With r²SCAN on r²SCAN+rVV10 geometries, we obtain for a free-standing (100) film of 8 cation layers cut from tetragonal (P42/nmc) HfO2 (indexed on a 3.6 × 3.6 × 5.2 Å cell, with 1 H2O taken up on each face per 37 Å² cell) (remark: the same calculation in r2SCAN+rVV10 missed its lab check; it may have no barrier to the lower form; only metastable) a specific surface energy (mean of both faces, relative to the crystal and free H2O at 0 K) of 0.73 J/m^2.
With LDA on r²SCAN+rVV10 geometries, we obtain for a free-standing (001) slab of polar orthorhombic (Pca21) ZrO2 with 3 cation layers (1 O²⁻ relocated to the positive face from the negative face for every 53 Å², 1 by 2 surface cell, polar direction parallel to c) (remark: not checked against measurements; it may have no barrier to the lower form; only metastable) a specific surface energy (mean of both faces) of 2.03 J/m^2, an E − E(bulk monoclinic P21/c) of 1167.7 meV per cation and a vacuum level offset ΔE_vac (positive polar face minus negative polar face) of 0.63 eV.